DFT results

In₂Sn₇ in P3̄1m, No. 162; WC; density of states N(E) averaged over approximately EF ± 0.2 eV 0.440 states/eV per atom
Y₄AlS₃ in I4/mmm, No. 139, on the lattice of Y4InS3; WC; density of states N(E) averaged over approximately EF ± 0.2 eV 0.289 states/eV per atom
TiNb₂Ir₄Al in R3̄m, No. 166; MS-PBEl; density of states N(E) averaged over approximately EF ± 0.2 eV 0.713 states/eV per atom
Hf₅NbCo₄ in P4/mmm, No. 123; HSE06; density of states N(E) averaged over approximately EF ± 0.2 eV 0.390 states/eV per atom; DOS spin polarization near EF 28.01 %; largest on-site spin moment 1.692 Bohr magnetons
Sc₂Au in I4/mmm, No. 139; AM05; density of states N(E) averaged over approximately EF ± 0.2 eV 1.833 states/eV per atom; Fermi velocity averaged over the Fermi surface 2.127 10⁵ m/s
Ta₄Mo₃ in C2/m, No. 12, +1% biaxial strain in the (001) plane; SOGGA11; density of states N(E) averaged over approximately EF ± 0.2 eV 0.691 states/eV per atom; E(ε) − E(0) 3.240 meV atom⁻¹; mean in-plane stress σ∥ (positive = tensile) 3.305 GPa
Si4GeSn3 in P3m1, +1.6% biaxial strain in the (0001) plane; r2SCAN; density of states N(E) averaged over approximately EF ± 0.2 eV 0.028 states/eV per atom; E(ε) − E(0) 6.097 meV atom⁻¹; mean in-plane stress σ∥ (positive = tensile) 2.374 GPa
Ru₃PtAl₄ in Pmmm, No. 47; LDA; density of states N(E) averaged over approximately EF ± 0.2 eV 0.553 states/eV per atom
MnB4 in Immm, +1.5% biaxial strain in the (001) plane; r2SCAN; density of states N(E) averaged over approximately EF ± 0.2 eV 0.099 states/eV per atom; DOS spin polarization near EF -23.23 %; largest on-site spin moment 0.725 Bohr magnetons
MnFeNi₄Ga₂ in P4/mmm, No. 123, +1% uniaxial strain along [001]; r2SCAN; density of states N(E) averaged over approximately EF ± 0.2 eV 0.390 states/eV per atom; DOS spin polarization near EF -10.89 %; largest on-site spin moment 3.733 Bohr magnetons; E(ε) − E(0) 0.283 meV atom⁻¹; longitudinal stress in uniaxial tension (+) or compression (−) 0.735 GPa
Fe₃Ni₇ in C2/m, No. 12, +4.5% biaxial strain in the (001) plane; r2SCAN; density of states N(E) averaged over approximately EF ± 0.2 eV 0.574 states/eV per atom; DOS spin polarization near EF -52.78 %; largest on-site spin moment 3.256 Bohr magnetons; E(ε) − E(0) 44.07 meV atom⁻¹; mean in-plane stress σ∥ (positive = tensile) 13.33 GPa
InB₃N₃P in Imm2, No. 44; r2SCAN-L; density of states N(E) averaged over approximately EF ± 0.2 eV 0.280 states/eV per atom
KSmS₂ in R3̄m, No. 166; PBEsol+SOC; density of states N(E) averaged over approximately EF ± 0.2 eV 1.947 states/eV per atom; largest on-site spin moment 5.099 Bohr magnetons; maximum absolute local orbital moment 2.007 Bohr magnetons
TaNi₆Cd in P4/mmm, No. 123, -3% biaxial strain in the (001) plane, other dimensions held; r2SCAN; density of states N(E) averaged over approximately EF ± 0.2 eV 0.739 states/eV per atom; E(ε) − E(0) 34.24 meV atom⁻¹; mean in-plane stress σ∥ (positive = tensile) -15.67 GPa
CoAg₂Cu₂ in I4/mmm, No. 139, +1% biaxial strain in the (001) plane; LDA; density of states N(E) averaged over approximately EF ± 0.2 eV 0.789 states/eV per atom; DOS spin polarization near EF -63.83 %; largest on-site spin moment 1.323 Bohr magnetons; element-resolved orbital moment for the most magnetic element 0.106 Bohr magnetons; E(ε) − E(0) 0.430 meV atom⁻¹; mean in-plane stress σ∥ (positive = tensile) 0.653 GPa
TaCo2 in Fd-3m, at 12 GPa; HSE06; density of states N(E) averaged over approximately EF ± 0.2 eV 0.775 states/eV per atom; DOS spin polarization near EF 17.97 %; largest on-site spin moment 1.413 Bohr magnetons
L12 Fe₃Ga, +0.75% uniaxial strain along [111]; PBEsol; density of states N(E) averaged over approximately EF ± 0.2 eV 0.557 states/eV per atom; Fermi velocity averaged over the Fermi surface 2.661 10⁵ m/s; DOS spin polarization near EF -7.30 %; largest on-site spin moment 2.314 Bohr magnetons; E(ε) − E(0) 0.536 meV atom⁻¹; longitudinal stress in uniaxial tension (+) or compression (−) 2.384 GPa; vs experimental value: unstrained Fe3Ga (Fm-3m): ordered moment 1.5 μB (for Fe, 298 K, site A)
Cu₂In₃Sn in Cmmm, No. 65; HSE06; density of states N(E) averaged over approximately EF ± 0.2 eV 0.371 states/eV per atom
TaMo2C2 in R-3m; PBEsol; density of states N(E) averaged over approximately EF ± 0.2 eV 0.472 states/eV per atom; VRH shear modulus G 131.1 GPa; E_VRH 344.0 GPa; elastic stiffness c11 550.8 GPa; elastic stiffness c12 178.5 GPa; elastic stiffness c13 195.1 GPa
AgPtCuAl₅ in P4mm, No. 99, +1.5% uniaxial strain along [001], other dimensions held; r2SCAN; density of states N(E) averaged over approximately EF ± 0.2 eV 0.276 states/eV per atom; E(ε) − E(0) 1.921 meV atom⁻¹; longitudinal stress in uniaxial tension (+) or compression (−) 2.546 GPa
ordered Y₂Si₂.₅Ge₀.₅ in C2/m, No. 12, +1% uniaxial strain along [001]; LDA; density of states N(E) averaged over approximately EF ± 0.2 eV 0.293 states/eV per atom
rock-salt YS in Fm-3m; r2SCAN+SOC; density of states N(E) averaged over approximately EF ± 0.2 eV 0.424 states/eV per atom
Co₅Ir in P4/mmm, No. 123; PBEsol+SOC; density of states N(E) averaged over approximately EF ± 0.2 eV 1.353 states/eV per atom; largest on-site spin moment 1.704 Bohr magnetons; maximum absolute local orbital moment 0.071 Bohr magnetons
K₂TaRuO₆ in Fm3̄m, No. 225; r2SCAN-L (remark: not the ground state); density of states N(E) averaged over approximately EF ± 0.2 eV 0.286 states/eV per atom; DOS spin polarization near EF 42.01 %; largest on-site spin moment 1.508 Bohr magnetons